Calculated properties

With DFT-PBE, we obtain for H2NbBiO6 [R-3] an electron effective mass of 0.86 mₑ. With DFT-r2SCAN, we obtain for GaBP2 [P-6m2] an electron effective mass of 0.27 mₑ. With DFT-PBE, we obtain for MgCdZnTe3 [P3m1] (+1% biaxial strain in the (0001) plane, other dimensions held) an electron effective mass of 0.10 mₑ. Calculations on indium gallium aluminum nitride (InGa3Al2N6) [Cm, #8] (+1% uniaxial strain along [010]) with rSCAN yield an electron effective mass of 0.21 mₑ.